First-principles data

1. CrNaSSe(11-20) in R3m, 3.7 Å film: LDA workfunction 4.12 eV
2. RhRu2(001) in Cmcm, 6.4 Å film: optB88-vdW workfunction 5.34 eV
3. L12 Pt3Mn(111), 4.5 Å film: PBEsol workfunction 5.31 eV
4. Cu2BaAs2(100) in I4/mmm, 6.3 Å film: PBEsol workfunction 3.85 eV
5. Pb2Ru(100) in P4_2/mnm, 10.1 Å film: PW91 workfunction 3.92 eV
6. Nb2Ta2CN3(010) in C2/m, 6.0 Å film: PBEsol workfunction 4.08 eV
7. NbSSe, P_Se in a sheet, 14.3% P: r²SCAN (remark: doubtful) workfunction 5.97 eV
8. FeMgO2(11-20) in R-3m, 8.9 Å film: PBEsol workfunction 3.18 eV
9. Ge2SSe, Al substituting for Ge (next to 2 S and 1 Se) in a sheet, 12.5% Al: LAK (remark: doubtful) workfunction 3.08 eV
10. GaV4S8(001) in F-43m, 14.4 Å film: PBEsol workfunction 5.28 eV
11. h-ZrRuP in P-62m, (10-10) surface, 16.7 Å film: r²SCAN workfunction 3.50 eV
12. Ru2NbTi(110) in P4/mmm, 8.7 Å film: PBEsol workfunction 4.55 eV
13. Ti2HfCN2 in Immm, (010) surface, 6.7 Å film: PBE workfunction 2.95 eV
14. PtTe in R-3m, ultrathin sheet, 3 layers: LDA workfunction 4.77 eV
15. Cu(111), 4.1 Å film: PBEsol workfunction 4.85 eV [lab value: work function = 4.76 eV ((111) face, photoelectric)]
16. Ga2Al3Sb5 in C2, (100) surface, 4.8 Å film: PBE (remark: doubtful) workfunction 4.47 eV